Calculated properties

We ran PW91 on Li2O6TiW [#146] and found that its elastic constant C13 is 21.93 GPa, its elastic constant C33 is 124.0 GPa, its elastic constant C44 is 27.12 GPa, its Poisson's ratio (Hill average) is 0.277, its longitudinal speed of sound in a polycrystal is 5.331 km/s and its transverse speed of sound in a polycrystal is 2.962 km/s.

When AsB6N5 [#155] is calculated with rVV10, the elastic constant C13 is -0.54 GPa, the elastic constant C33 is 31.57 GPa, the elastic constant C44 is 1.13 GPa and the Poisson's ratio (Hill average) is 0.252.

When CdNaO2 [P4/mmm] is calculated with DFT-PBEsol, the elastic constant C13 is 48.19 GPa, the elastic constant C33 is 218.1 GPa and the elastic constant C44 is 39.00 GPa.

When In2GaN3 [I4/mmm] (on the lattice of Sc2GaN3) is calculated with DFT-PBEsol, the elastic constant C13 is 182.6 GPa, the elastic constant C33 is 452.5 GPa, the elastic constant C44 is 148.8 GPa, the Poisson's ratio (Hill average) is 0.277, the longitudinal speed of sound in a polycrystal is 7.241 km/s and the transverse speed of sound in a polycrystal is 4.024 km/s.